Simulation summary

monoclinic ZrO2 in P21/c, Co on Zr's site, charge +2, spin 5/2, about C1 symmetry, nucleus: Zr with 7 O at 2.02 to 2.28 Å, 3.93 Å from the atom with the most spin / r2SCAN on HSE06 geometries (remark: not checked against measurements; a lower, rearranged state exists; the ground state is unsure) / quadrupolar coupling constant of ⁹¹Zr: -43.6 MHz
ordered Hf$_{0.5}$Zr$_{0.5}$O$_2$ in Pc, No. 7, scandium atom occupying a hafnium lattice site ($\mathrm{Sc_{Hf}}$), polar orthorhombic phase, Hf and Zr in alternate (001) planes, charge +1, spin 1, about C1 symmetry, nucleus: Zr with 7 O at 2.10 to 2.24 Å, 2.16 Å from the atom with the most spin / r2SCAN on HSE06 geometries (remark: a lower, rearranged state exists) / quadrupolar coupling constant of ⁹¹Zr: 14.9 MHz / integrated spin magnetization in the atom's Voronoi volume: -0.015 electrons
ZrSiO$_4$ in I4$_1$/amd, No. 141, fluorine–vacancy complex ($\mathrm{F_{O}}$–$\mathrm{V_{Zr}}$), charge 0, spin 1/2, about C1 symmetry, nucleus: Zr with 8 O at 1.98 to 2.41 Å, 2.41 Å from the atom with the most spin / r2SCAN on HSE06 geometries (remark: this charge is never the stable one) / quadrupolar coupling constant of ⁹¹Zr: -46.1 MHz / integrated spin magnetization in the atom's Voronoi volume: -0.009 electrons
wurtzite AlN in P6$_3$mc, No. 186, oxygen–zirconium complex ($\mathrm{O_{N}}$–$\mathrm{Zr_{Al}}$), charge +1, spin 1/2, about Cs symmetry, nucleus: Zr with 4 N at 2.04 to 2.69 Å and 1 O at 2.20 Å, part of the defect and with the most spin / PBEsol on HSE06 geometries (remark: not checked against measurements) / quadrupolar coupling constant of ⁹¹Zr: 14.8 MHz
sapphire (Al$_2$O$_3$), lanthanum–zirconium complex ($\mathrm{La_{Al}}$–$\mathrm{Zr_{Al}}$), charge 0, spin 1/2, about C3 symmetry, nucleus: Zr with 6 O at 2.08 to 2.13 Å, part of the defect and with the most spin / PBEsol on HSE06 geometries (remark: not checked against measurements) / quadrupolar coupling constant of ⁹¹Zr: 9.17 MHz